Computed values

Q: What does HSE06 give for MgAg3B in P63/mmc (on the lattice of MgRh3B)?
A: The density of states within about 0.2 eV of the Fermi energy is 0.155 states/eV per atom.

Q: What does r²SCAN+SOC give for SnGe3 in R-3m (+1% uniaxial strain along [11-20])?
A: The density of states within about 0.2 eV of the Fermi energy is 0.031 states/eV per atom.

Q: What does LDA give for Ge1 Si2 Sn2 in R3̄m (-1.6% biaxial strain parallel to (0001))?
A: The density of states within about 0.2 eV of the Fermi energy is 0.164 states/eV per atom, the total energy per atom referenced to zero strain is 5.191 meV atom⁻¹ and the mean in-plane stress (negative in compression) is -2.137 GPa.

Task: estimate the LDA result for Cu3 Zn5 in Cmmm (lattice parameters set to Pt₃Zn₅ values).
Answer: density of states within about 0.2 eV of the Fermi energy 0.256 states/eV per atom